DFT results

## TMS-functionalized α-cristobalite SiO₂(101) with 2.4 O-TMS and 2.4 OH per nm², Cl atom (bonded to C of the surface; accepting an H bond from O) of reacted Cl2 (split into CH3Cl (with CH3 from the slab, with no bond to the surface) and Cl (on Si)), surface concentration Γ = 0.61 nm⁻²
PBEsol ΔSCF on r²SCAN+rVV10 geometries results
remark: its lab check passed, but had no case like this; one of several forms of this termination; other products may be lower
binding energy E_b of the chlorine 2p3/2 level with respect to the vacuum level of the surface without adsorbates (calibrated to one measured line): 205.13 eV

## hydroxylated α-Al₂O₃(0001) (15.3 bridging OH/nm²), Cl atom (in BCl; bonded to B) of the adsorbed product of the step O-H* + O-BCl2* → (O)2BCl* + HCl (earlier: BCl3 binds at O-H and loses Cl as HCl), surface concentration Γ = 0.73 nm⁻²
HSE06 ΔSCF on r²SCAN+rVV10 geometries results
remark: its lab check passed, but had no case like this; the product may have lower forms
binding energy E_b of the chlorine 2p3/2 level with respect to the vacuum level of the surface without adsorbates (calibrated to one measured line): 204.05 eV

## Si(100)-(2×1) slab with one NH₂ at the same end of every dimer in a row and one H at the opposite end, Cl atom (bonded to Al; accepting an H bond from N) of intact adsorbed AlMe2Cl, surface concentration Γ = 0.85 nm⁻²
HSE06 ΔSCF on r²SCAN+rVV10 geometries results
remark: its lab check passed, but had no case like this
binding energy E_b of the chlorine 2p3/2 level with respect to the vacuum level of the surface without adsorbates (calibrated to one measured line): 202.72 eV